{"compound": "CuPt3O4", "space_group": "Cmmm", "method": "r2SCAN+rVV10", "remark": "the magnetic order is undecided", "largest atomic moment [μB]": 0.43, "magnetisation [T]": 0.06, "size of the spin polarisation at Fermi level [%]": 71, "lead of parallel spins over the best other order [meV per magnetic atom]": 0.0}